Computed values

[r2SCAN meta-GGA] Ac2InTe (space group Cmcm), (111) surface: surface energy σ = 0.60 J/m^2
[r2SCAN meta-GGA] HfCrCo intermetallic (space group Amm2), (213) facet: surface energy σ = 2.30 J/m^2
[r2SCAN+rVV10] ZnInGaS4 (zinc indium gallium sulfide) (space group I-4), (103) facet: surface energy σ = 0.79 J/m^2
[r2SCAN+rVV10] alacranite (As8S9), (110) facet: surface energy σ = 0.15 J/m^2
[r2SCAN meta-GGA] τ-boride Zr2Co21B6(110): surface energy σ = 2.66 J/m^2
[r2SCAN+rVV10] α-Tl(20-21): surface energy σ = 0.52 J/m^2; vs measured: Tl (phase not stated): mean surface energy 0.56 J/m² (553 K)
[r2SCAN meta-GGA] MgAl2GeN4(102) (space group I-42m): surface energy σ = 2.26 J/m^2
[r2SCAN+rVV10] Sc3As2Se(103) (space group Immm): surface energy σ = 0.85 J/m^2
[r2SCAN+U] Sr2BiV3O11 (space group P-1), (001) surface: surface energy σ = 0.41 J/m^2
[r2SCAN meta-GGA] ordered Ge0.75Si0.25O2(02-21) (space group P3_221): surface energy σ = 1.43 J/m^2
[r2SCAN meta-GGA] Pr2Co14Al3 (space group R-3m), (11-20) surface: surface energy σ = 1.71 J/m^2
[r2SCAN meta-GGA] Ti2ReIn (space group P4/mmm), (001) surface: surface energy σ = 1.43 J/m^2
[r2SCAN meta-GGA] Sc2Nb3Si3 (space group Amm2), (231) surface: surface energy σ = 2.04 J/m^2
[r2SCAN meta-GGA] K8Ag8Bi7AlCl40 (space group P-1), (112) surface: surface energy σ = 0.13 J/m^2
[r2SCAN meta-GGA] SrCa3Sn4O12 (strontium calcium tin oxide) (space group Pm), (010) facet: surface energy σ = 1.35 J/m^2
[r2SCAN+rVV10] RbPaO3 (rubidium protactinium oxide) (space group Pm-3m), (210) facet: surface energy σ = 1.31 J/m^2
[r2SCAN+rVV10] ZnInGaSe4 (zinc indium gallium selenide) (space group I-4), (102) facet: surface energy σ = 0.65 J/m^2
[r2SCAN meta-GGA] Tl2Ag2GeTe4(110) (space group Ibam): surface energy σ = 0.18 J/m^2
[r2SCAN meta-GGA] DyCuSn (space group P63mc), (10-13) surface: surface energy σ = 1.33 J/m^2
[r2SCAN meta-GGA] V8NH2 (space group C2/m), (40-1) surface: surface energy σ = 2.58 J/m^2
[r2SCAN meta-GGA] LaNi2SbAs(112) (space group P4/nmm), NSP calculation: surface energy σ = 1.05 J/m^2
[r2SCAN meta-GGA] ErIrGa intermetallic (space group Pnma), (112) facet: surface energy σ = 1.50 J/m^2
[r2SCAN meta-GGA] Ba7Pb(O2)8(110) (space group I4mm): surface energy σ = 0.47 J/m^2
[r2SCAN meta-GGA] PtTl (space group P63/mmc), (21-30) surface: surface energy σ = 0.83 J/m^2